Computed values

Crystal; Space group; Case; Functional; Result
NaIn7As6Te2; P-4m2; -; r²SCAN; V/N 31 A^3/atom
NaSi13C12H9; P1; -; r²SCAN; "shear modulus 36 GPa; Young's modulus 88 GPa"
RaSnO3; Pm-3m; -; r2SCAN+rVV10; "mass density 9.02 g/cm3; energy relative to competing phases -35 meV atom⁻¹; atomisation energy per atom 5.20 eV per atom"
MgCd3GeS6; Cc; -; the study of doping limits (r2SCAN, against HSE06's band edges); n-type doping limit below the conduction band minimum 0.27 eV
V9Te8; Pm; -; r²SCAN; incompressibility 48 GPa
SnGeClF3; P2_13; -; r2SCAN+rVV10; enthalpy of formation -2.0 eV per atom
Co24Al5; I-43m; -; r²SCAN; "maximum on-site magnetic moment 1.87 μB; saturation magnetization 1.46 T; abs((N_↑ − N_↓)/(N_↑ + N_↓)) at EF 61 %; energy gain of the FM state over the most stable alternative spin configuration 176 meV per magnetic atom"
Hg8ZnTe9; C2; -; r2SCAN+rVV10; enthalpy of formation -0.2 eV per atom
CdIr2S4; Fd-3m; -; r²SCAN; V/N 19 A^3/atom
aluminate sodalite Ca4Al6O12S; -; -; r²SCAN; enthalpy of formation -3.2 eV per atom
Cu(NO3)2; P21/c; -; r2SCAN+U+rVV10; "E_exf per unit area 12.3 meV/Å²; non-dispersion part of the exfoliation energy 2.5 meV/Å²"
Ga3BO6; Pnma; -; r2SCAN+rVV10; net spin moment 0.0 μB/atom
Ni3GaTe2; P6_3/mmc; (0001) slab; learned potential, on a structure that it relaxed and DFT didn't; "MLIP adsorption energy of COOH at the MLIP-relaxed geometry, without DFT relaxation -0.32 eV; MLIP adsorption energy of HCOO at the MLIP-relaxed geometry, without DFT relaxation -0.98 eV; COOH adsorption energy minus HCOO adsorption energy from a machine learning potential on its own optimised structure without DFT reoptimisation 0.66 eV"
NaAgGeF6; P2_1/c; -; HSE; "computed minimum direct band gap 4.78 eV; computed Eg^SOC 4.68 eV; mass density 4.00 g/cm3; energy relative to competing phases 14 meV atom⁻¹"
Ni3SiH; P4/mbm; -; r²SCAN; incompressibility 215 GPa
Li2MgHfO4; I-4m2; -; r²SCAN; net spin moment 0.0 μB/atom
Sc3Zr4N8; C2/m; -; r²SCAN; "mass density 5.43 g/cm3; energy relative to competing phases 59 meV atom⁻¹; atomisation energy per atom 6.81 eV per atom; electronic density of states at the Fermi level N(EF) 0.13 per eV per atom"
Ir10Pt2Au16Be10Cd2Al5; I4/m; (001) slab, slab: large; r²SCAN; "energy of hydrogen adsorption with the regularized-restored SCAN (r²SCAN) functional 0.09 eV; energy of oxygen adsorption with the regularized-restored SCAN (r²SCAN) functional 2.11 eV; r2SCAN-calculated ΔΔE_ads(H − O) -2.02 eV"
TaMo4C5; P6_3/mmc; -; GGA-PBEsol; enthalpy of formation -0.3 eV per atom
CaHf2N2; R-3m; (01-15) slab; r²SCAN; specific surface energy 1.2 J/m2
Mo10Ru15Ir14Zn21; C2/m; -; r²SCAN; net spin moment 0.0 μB/atom
Ca3CdS4; Pm-3m; -; r²SCAN; V/N 22 A^3/atom
Sn2ClF5; P1; -; optB86b-vdW; enthalpy of formation -2.3 eV per atom
ZnAl2Te4; Pmn2_1; -; a search for surface states (r2SCAN); "computed total extent of surface states into the band gap 0.00 eV; computed energy by which filled surface states extend into the bandgap 0.00 eV; computed in-gap extent of unoccupied surface states below the bulk CBM 0.00 eV"